[HSE] BaMg2Sb2 (C2/c) (remark: doubtful: it includes the strain energy of another functional's geometry): ΔE_f = -0.8 eV atom⁻¹
[LDA] PdPbF6 (R-3): ΔE_f = -1.9 eV atom⁻¹
[SevenNet-l3i5 (machine-learned potential)] monoclinic LaRhGa (C2/m, No. 12) (remark: doubtful: it relaxed to a cell whose proportions differ from the given one's by over 8%): ΔE_f = -0.8 eV atom⁻¹
[r²SCAN] tetragonal K2HgGeSe4 (I-42m, No. 121): ΔE_f = -0.8 eV atom⁻¹
[LDA] tetragonal RbLiWO4 (I-4, No. 82) (remark: doubtful: it includes the strain energy of another functional's geometry): ΔE_f = -2.5 eV atom⁻¹
[HSE] cubic RbPbIrH6 (F-43m, No. 216): ΔE_f = -0.2 eV atom⁻¹
[SevenNet-l3i5 (machine-learned potential)] tetragonal Ti4MoCu3 (P4/mmm, No. 123): ΔE_f = -0.1 eV atom⁻¹
[PET-OMat-S (machine-learned potential)] orthorhombic MgHg4SeTe4 (Imm2, No. 44): ΔE_f = -0.3 eV atom⁻¹
[LAK] monoclinic Ag3BiSe4 (C2/m, No. 12) (remark: doubtful: it includes the strain energy of another functional's geometry): ΔE_f = -0.1 eV atom⁻¹
[rVV10] monoclinic CaGeI4 (C2/m, No. 12): ΔE_f = -1.4 eV atom⁻¹
[HSE] rhombohedral Li4Ge4AsP3 (R3m, No. 160): ΔE_f = -0.3 eV atom⁻¹
[r²SCAN] rhombohedral Mg2Cd5STe6 (R3m, No. 160): ΔE_f = -0.7 eV atom⁻¹
[vdW-DF2] La2In2TeSe3 (Pm): ΔE_f = -1.4 eV atom⁻¹
[optB86b-vdW] TiMo3S5Se3 (P3m1) (remark: doubtful: it includes the strain energy of another functional's geometry): ΔE_f = -0.8 eV atom⁻¹
[HSE] tetragonal CaHfPt2 (P4/mmm, No. 123): ΔE_f = -1.1 eV atom⁻¹
[TM] trigonal Mg6Pd2Al (P-3m1, No. 164): ΔE_f = -0.3 eV atom⁻¹